| crystal | symmetry | method | result |
|---|---|---|---|
| CsHg4I | F-43m | r²SCAN | energy above hull 89 meV/atom; cohesive energy 1.14 eV/atom; density 8.18 g/cm³; formation energy with spin-orbit coupling -0.465 eV/atom |
| Ca₃ZnO | Pm3̄m | r²SCAN | nearest neighbours (Ca–O) 2.40 Å; nearest neighbours (Ca–Zn) 3.40 Å |
| RbNa₃SnO₄ | I4₁/a | r²SCAN shifted to the HSE06 gap | refractive index at long wavelengths 1.66; electronic permittivity 2.74; refractive index at 589 nm 1.69; birefringence at long wavelengths 0.001; birefringence at 589 nm 0.001; Abbe number 24 |
| InTi₃S₆ | P3̄m1 | r²SCAN+rVV10 | unscreened plasma energy of free electrons 2.62 eV; least unscreened plasma energy over polarisations 0.59 eV; lowest plasmon 7.64 eV; sunlight absorbed by an opaque piece 60 %; daylight through a 10 nm film 36 %; width of hyperbolic range 0.00 eV |
| K₂FeBr₄ | P1̄ | r²SCAN+U+rVV10 | hole mass (at 2° from b) 18 m_e |
| Ca2BiSb2 | P4/mbm | r²SCAN+rVV10 | interband ε2 (0.5 eV) 36; interband ε2 (0.75 eV) 30; interband ε2 (1 eV) 33; interband ε2 (1.25 eV) 32; interband ε2 (1.5 eV) 21; interband ε2 (2 eV) 18 |
| Cu₅Au₆Zn | P2/m | r²SCAN | states at the Fermi level 0.29 per eV per atom |
| Sr₂PdIrO₆ | C2/m | r²SCAN | bulk over shear modulus 3.12; longitudinal sound speed 5.05 km/s; transverse sound speed 2.39 km/s; mean sound speed 2.69 km/s; Debye temperature 337 K; minimum lattice thermal conductivity 0.96 W/(m K) |
| K₃Tl₃NiBr₈ | R3̄m | r²SCAN+U+rVV10 | magnetic moment 0.0 μB/atom |
| La4Pd12Ag | Im-3m | r²SCAN | bulk modulus 117 GPa |
| PdAs₄ | P2₁/c | r²SCAN | elastic constant (C11) 138 GPa; elastic constant (C12) 65.6 GPa; elastic constant (C13) 61.2 GPa; elastic constant (C22) 125 GPa; elastic constant (C23) 60.1 GPa; elastic constant (C33) 97.6 GPa |
| ZnUO4 | Cmmm | r²SCAN | electron density of states mass 11 m_e; effective density of conduction states at 300 K 9.3e+20 per cm³; distance to the next conduction band 0.06 eV; hole mass 2.9 m_e; hole density of states mass 4.6 m_e; effective density of valence states at 300 K 2.5e+20 per cm³ |